First-principles data

[r2SCAN] CuAlTeSe (space group Cc): mean vibrational wavenumber of the Cu sublattice = 117 cm⁻¹, mean vibrational wavenumber of the Al sublattice = 292 cm⁻¹, mean vibrational wavenumber of the Te sublattice = 119 cm⁻¹, mean vibrational wavenumber of the Se sublattice = 156 cm⁻¹
[r2SCAN] LiCa2SiN3 (space group P21/c), at 300 K: phonon frequency below which 50% of the heat is carried for a grain size of 100 nm = 76 cm⁻¹, phonon frequency below which 90% of the heat is carried for a grain size of 100 nm = 286 cm⁻¹
[r2SCAN] SmAlO3 (space group Pnma), at 300 K: a-axis phonon thermal conductivity κ_ph = 8.6 W/m-K, lattice thermal conductivity along the b axis = 7.6 W/m-K, LTC along the c-axis = 9.9 W/m-K
[r2SCAN+U] MgFeF6 (space group P-1): Mg root mean square displacement (1D RMSD) at 298 K = 0.098 Å, Fe root mean square displacement (1D RMSD) at 298 K = 0.085 Å, F root mean square displacement (1D RMSD) at 298 K = 0.120 Å
[r2SCAN+SOC] HgZn3O4 (space group Pmn21), electrons (remark: The undoped crystal's own electrons and holes change the coefficient by 10 μV/K or more up to 10¹⁸ per cm³ at 300 K, up to 10¹⁹ at 600 K and up to 10¹⁹ at 900 K, and the second set's often at heavier doping and lower temperature too. Those values hang on the gap, and on giving electrons and holes the same relaxation time. r2SCAN usually makes a gap too narrow. HSE06 gives these bands a gap of 1.22 eV): (PF/τ)_max (300 K) = 0.82 ×10¹⁰ W/(m K² s), (PF/τ)_max (600 K) = 2.8 ×10¹⁰ W/(m K² s), (PF/τ)_max (900 K) = 6.0 ×10¹⁰ W/(m K² s)
[r2SCAN] V3CP (space group Cmcm): √⟨u_a²⟩ of V at 298 K = 0.059 Å, root mean square displacement (RMSD) of V along the crystallographic b axis at 298 K = 0.067 Å, 298 K rms displacement ⟨u_c²⟩^(1/2) of vanadium atoms = 0.058 Å, √⟨u_a²⟩ of C at 298 K = 0.062 Å, root mean square displacement (RMSD) of C along the crystallographic b axis at 298 K = 0.062 Å, 298 K rms displacement ⟨u_c²⟩^(1/2) of carbon atoms = 0.062 Å
[r2SCAN+SOC] tetragonal zircon BiVO4 (space group I41/amd), electrons: S at carrier concentration 1e+18 cm⁻³ and T = 600 K = -748 μV K⁻¹, S at carrier concentration 1e+19 cm⁻³ and T = 600 K = -550 μV K⁻¹, S at carrier concentration 1e+20 cm⁻³ and T = 600 K = -352 μV K⁻¹, S at carrier concentration 1e+21 cm⁻³ and T = 600 K = -155 μV K⁻¹
[r2SCAN] CdZnGe2P4 (space group I-4): maximum phonon wavenumber = 399 cm⁻¹, frequency of the highest longitudinal optical (LO) mode at the Γ point = 399 cm⁻¹, centroid of the phonon DOS = 233 cm⁻¹, Debye characteristic temperature from the first moment of the phonon spectrum = 446 K, maximum phonon gap = 54 cm⁻¹, zero-point energy = 43.2 meV per atom